Simulation summary

ferroelectric orthorhombic HfO2, C at the Hf position by r2SCAN meta-GGA → Bader charge on C for defect charge state q = +4 2.34 e, Bader charge on C for defect charge state q = +3 2.33 e, Bader charge on C for defect charge state q = 0 2.32 e, Bader charge on C for defect charge state q = -2 1.19 e, Bader charge on C for defect charge state q = -3 0.60 e
a 4-atom Ru cluster on bare AlN(10-10), lowest form found, unreacted with the surface by r2SCAN+rVV10 (remark: this method missed its lab check; a larger cell may hold a lower, longer shape) → per-atom dissociation energy of the supported cluster into isolated adatoms 1.34 eV, E_detach (one atom to an isolated adatom) 2.02 eV, excess energy per atom relative to the bulk metal 2.30 eV, binding energy per atom relative to free atoms (positive = bound) 4.37 eV, fragmentation energy into adsorbed clusters of 2 and 2 atoms 1.40 eV
H-covered Si(001)-2×1, reaction GeH3(g) + H* → GeH4(g) (abstraction by a radical) at a surface Si atom, 2.36 nm² cell by r2SCAN+rVV10 (remark: not checked against measurements) → reactant adsorption energy (negative if bound) -0.23 eV, E_rxn (non-interacting reactants to non-interacting products) -0.24 eV, reaction energy from isolated reactants to adsorbed products (before desorption) -0.39 eV, energy cost of releasing the product molecule from the surface into the gas phase 0.16 eV
polar orthorhombic (Pca21) ZrO2 with Ti on 6.25% of the cation sites, (001) film at -2% biaxial strain, one quasi-random Zr30Ti2O64 cell, uniform polarization reversal with oxygen crossing the cation planes, through Pbcm by DFT (PBEsol) (remark: the same calculation in r2SCAN+rVV10 missed its lab check; real films switch at far lower fields) → Ec (intrinsic, max. path slope, forward) 14.5 MV/cm, Ec (intrinsic, max. path slope, backward) 14.2 MV/cm
the aqueous cleavage of the Si-O bond of Si(OSiH3)(OH)F-OSiH3 (a cluster model of SiO2) by water (helped by H3PO4), 3 further explicit waters, etchant at 1 mol/L, associative path by r2SCAN-D4/SMD//B3LYP-D4 (remark: this method missed its lab check) → Gibbs energy ΔG of the post-reactive complex relative to the reactants at infinite separation (25 °C) 20.9 kJ/mol
anosovite-type Ta3N5, Zn at the Ta position, 8f Wyckoff site, 6 N neighbours, mean distance 2.09 Å by r2SCAN meta-GGA (remark: this charge state isn't settled) → Bader charge on Zn for defect charge state q = +1 1.26 e, Bader charge on Zn for defect charge state q = 0 1.26 e, Bader charge on Zn for defect charge state q = -3 1.25 e
yttrium palladium silicide (Y3Pd2Si3) in #63, crystal structure from r²SCAN, cell edges a, b, c in order of increasing length by r2SCAN + Boltzmann transport with a constant mean free path (remark: not checked against measurements) → orbital MR (B ⊥ I, Bλ = 100 T nm, three-axis average) 1.5 %, orbital MR (B ⊥ I, Bλ = 1000 T nm, three-axis average) 34 %, orbital LMR at B × MFP = 100 T nm (mean of three axes) 0.61 %, orbital LMR at B × MFP = 1000 T nm (mean of three axes) 11 %
gas-phase dissociative electron attachment e⁻ + mmp → Me2CO + CH2OMe⁻ (rearranged), parent molecule: 1-methoxy-2-methyl-2-propoxyl radical by B2GP-PLYP-D3(BJ)//ωB97X-D3(BJ) (remark: not checked against measurements) → thermodynamic energy threshold E_thr at 0 K -1.92 eV
cubic Y2O3, F at the O position by r2SCAN with HSE06 band edges (remark: a further charge may be stable; this method missed its lab check) → highest stable charge state 1 e, lowest thermodynamically stable charge state 0.00 e
gaseous B(vinyl)2, name: divinylboron by ωB97X-D3(BJ) → zero-point energy correction 2.316 eV
tungsten carbide (W2C) in #162, H trapped at a vacancy of W, H coordinated by 3 W and 1 C by RPBE on rescaled r2SCAN geometries (remark: not checked against measurements) → Eb of interstitial H to the vacancy (no ZPE, Eb > 0 for attraction) 0.66 eV, H–vacancy binding energy (relative to interstitial H, positive for attraction, with r2SCAN ZPE correction) 0.57 eV
O interstitial in amorphous In-Ga-Zn-O (In:Ga:Zn = 2:1:1), at a site where it rests at charge 0 as a peroxide ion, with O bonded to Zn at 2.06 Å, In at 2.18 Å, In at 2.40 Å, and O bonded to In at 2.16 Å, In at 2.19 Å, Zn at 2.28 Å, Fermi level at the conduction band minimum, against ½O2 by HSE06 hybrid DFT (remark: a learned potential made the glass; not checked against measurements, and a related check on crystals missed; a single hole may be bound too weakly; one site in one model) → ΔEf (charge -1) 0.50 eV
Sr3Ti2O7:La,Sc (RP structure, 2 La_Sr and 2 Sc_Ti per 2 f.u.), lowest-energy configuration found, relaxed to zero stress, space group P-1 by HSE06 on r2SCAN+rVV10 geometries (remark: not checked against measurements) → theoretical VBM–CBM gap 4.62 eV
gas-phase dissociation Ta(NtBu)Cl3 → TaCl3 + NtBu by ωB97M-V//ωB97X-D3(BJ) (remark: not checked against measurements; a ground state's spin is unsure; spin-contaminated) → bond dissociation energy at 0 K 6.05 eV
molybdenum rhodium phosphide (MoRhP) in #62, r2SCAN cell and atomic positions, with c > a > b by DFT (PBEsol) → ⟨vF⟩ 3.00 ×10⁵ m/s
wurtzite Al0.83Sc0.17N with Ga on 8.33% of the cation sites, stress-free, one quasi-random Al36Sc8Ga4N48 cell by r2SCAN+rVV10 → density ρ 3.580 g/cm³, effective IR-active phonon frequency for E ⊥ c 632 1/cm, effective IR-active phonon frequency for E ∥ c 549 1/cm
Ge(100)-(2×1), with one H on each dimer atom, etch step (*Ge)2GeF2 + HCl(g) → (*Ge)GeClF2 + *GeH (HCl breaking the Ge-Ge back bond; once the site has reacted with 1 HF), 1.28 nm² cell by rev-vdW-DF2//r2SCAN+rVV10 (remark: not checked against measurements) → reactant adsorption energy (negative if bound) -0.30 eV, E_rxn (product minus isolated reactants) -0.14 eV
an extra O atom in amorphous TaC, mean over cells, most stable site half filled in equilibrium with ideal triplet O2 gas by RPBE on rescaled r2SCAN geometries (remark: not checked against measurements; the glass itself settled at a site, which makes this unsure; a most stable site has a host atom moved to another place, and a lower one may have been missed; a learned potential made the glass) → decimal logarithm of the gas-phase pressure in bar at 25 °C -97.4, decimal logarithm of the gas-phase pressure in bar at 100 °C -75.9, decimal logarithm of the gas-phase pressure in bar at 400 °C -37.9
Ce-doped polar orthorhombic HfO2 (Pca2₁) with Ce on 6.25% of cation sites, (001) film, +2% biaxial strain, Hf30Ce2O64 SQS cell, homogeneous polarization switching via Pbcm with O crossing the cation planes by HSE06 on r2SCAN+rVV10 geometries (remark: not checked against measurements) → ferroelectric switching energy barrier 206.5 meV per formula unit
interstitial O at the coincidence interface of tetragonal MoSi2(110) with two sheets of graphene, one solute atom per 0.71 nm², matched at 4:13 surface cells, rotated by 13.9°, graphene strained by 2.1% and 1.8% by r2SCAN+rVV10 (remark: not checked against measurements; an idealized interface, with no sites tried inside the graphene) → segregation energy at the most stable site, relative to an interstitial site in bulk MoSi2 (negative = favourable) -4.46 eV
S at the Σ3(111)[1-10] symmetric tilt CTB of fcc Rh, solute coverage of 1.33 nm⁻² by DFT (PBEsol) (remark: the same calculation in r2SCAN missed its lab check) → strongest-binding-site segregation energy, relative to the most stable site in bulk Rh (negative if bound) -0.10 eV
F_Mo defect 4.1 Å beneath the Si-terminated (110) surface of Mo3Si by r2SCAN+rVV10 on rescaled rev-vdW-DF2 geometries (remark: the same calculation in rev-vdW-DF2 missed its lab check on pure metals) → formation energy of substitutional F on the Mo site relative to HF(g) − 1/2 H2(g) and Mo(s) 3.49 eV
amorphous indium gallium zinc oxide with an atomic ratio of In:Ga:Zn = 1:3:2, H atom (neighbours Ga at 1.55 Å (which has 3 O); nearest O at 2.48 and 2.49 Å) at an O vacancy holding one H (charge 0; as H on metal; the missing O was bonded to 2 Ga and 1 Zn; nearest metals Zn at 1.4 Å, Ga at 1.9 Å, Ga at 2.3 Å, Zn at 3.1 Å and Zn at 3.7 Å) by HSE06 on r2SCAN geometries (remark: a learned potential made the glass; this form is never the stable one in HSE06) → s-channel spin population in the atom's projector augmented-wave sphere 0.000 electrons
gaseous W(C6H6)2⁺, doublet, cation of: bis(benzene)tungsten by ωB97X-D3(BJ) → Hirshfeld partial charge on tungsten 0.27 e, Hirshfeld charge on each benzene ligand 0.37 e, W Hirshfeld spin population 0.81, Hirshfeld spin population on each benzene ligand 0.09